Simulation summary

When the etch step (*Ge)(*GeH)GeF2 + HF(g) → (*GeH)GeF3 + *GeH (HF breaking the Ge-Ge back bond; once the site has reacted with 1 HF) on Ge(110) surface with each topmost Ge atom bonded to one H atom (1.36 nm² surface cell) is calculated with r²SCAN+rVV10, the length of the new Ge-F bond in the product is 1.74 Å and the length of the new Ge-H bond in the product is 1.54 Å.